First-principles data

Q: What does r²SCAN+U give for a (013)-oriented surface of calcium manganese tin oxide CaMnSnO4 in Pnma, orthorhombic?
A: The ionization potential is 4.2 eV.

Q: What does r²SCAN+rVV10 give for a (0001)-oriented InGeSe surface in R-3m, rhombohedral?
A: The ionization potential is 5.7 eV.

Q: What does r²SCAN+U give for a (211)-oriented surface of copper cadmium oxide Cu2CdO4 in I4_1/a, tetragonal?
A: The ionization potential is 6.2 eV.

Task: estimate the r²SCAN result for a (121)-oriented surface of yttrium chromium oxide YCrO3 in Pnma, orthorhombic.
Answer: ionization potential 5.0 eV

Q: What does r²SCAN give for a (010)-oriented SrLaMgRuO6 surface in Pc, monoclinic?
A: The ionization potential is 5.0 eV.

Task: estimate the r²SCAN result for a (0001)-oriented surface of yttrium iridium oxide YIr2O6 in P-31m, trigonal.
Answer: ionization potential 5.9 eV

Q: What does r²SCAN give for a (110)-oriented AgCrSnSe2S2 surface in Imm2, orthorhombic?
A: The ionization potential is 5.4 eV.

Q: What does r²SCAN+rVV10 give for a (100)-oriented surface of barium copper tin selenide BaCu2SnSe4 in Ama2, orthorhombic?
A: The ionization potential is 3.7 eV.

Q: What does r²SCAN+rVV10 give for a (010)-oriented SiSe surface in Pmna, orthorhombic?
A: The ionization potential is 4.9 eV.

Task: estimate the r²SCAN+U result for a (0001)-oriented NaNi2IO6 surface in R-3, rhombohedral.
Answer: ionization potential 4.8 eV

Task: estimate the r²SCAN result for the (110) surface of Ca4Al6O13 in I-43m.
Answer: ionization potential 4.8 eV

Q: What does r²SCAN give for a (100)-oriented H-type La2Si2O7 surface?
A: The ionization potential is 6.9 eV.

Q: What does r²SCAN+rVV10 give for a (10-14)-oriented ilmenite-type MgTiO3 surface?
A: The ionization potential is 7.2 eV.

Task: estimate the r²SCAN result for the (10-10) surface of 2H-SiC in P63mc.
Answer: ionization potential 5.8 eV
Measurements on SiC (cubic, F-43m) find an ionisation energy of 7 eV (photoemission threshold).

Q: What does r²SCAN give for a (001)-oriented MgTe2O5 surface in Pbcn, orthorhombic?
A: The ionization potential is 5.3 eV.

Task: estimate the r²SCAN+rVV10 result for a (10-10)-oriented ScMgSbTe surface in P6_3mc, hexagonal.
Answer: ionization potential 5.0 eV

Task: estimate the r²SCAN+rVV10 result for a (100)-oriented ullmannite-type IrSbSe surface.
Answer: ionization potential 5.1 eV

Q: What does r²SCAN give for a (111)-oriented Sr(NO3)2 surface in Pa-3, cubic?
A: The ionization potential is 8.0 eV.

Task: estimate the r²SCAN+rVV10 result for a (001)-oriented PdTeI2 surface in P-1, triclinic.
Answer: ionization potential 5.8 eV

Q: What does r²SCAN+rVV10 give for a (110)-oriented Cs2TeS2 surface in Cmc2_1, orthorhombic?
A: The ionization potential is 3.8 eV.

Q: What does r²SCAN+rVV10 give for the (100) surface of AgInSiS4 in I-4?
A: The ionization potential is 6.6 eV.

Task: estimate the r²SCAN+rVV10 result for the (021) surface of CaY2Ge4O12 in Cmme.
Answer: ionization potential 6.4 eV

Q: What does r²SCAN give for a (101)-oriented surface of strontium magnesium silicide SrMgSi in Pnma, orthorhombic?
A: The ionization potential is 2.5 eV.

Q: What does r²SCAN give for the (001) surface of BiInTa2O8 in P-1?
A: The ionization potential is 6.2 eV.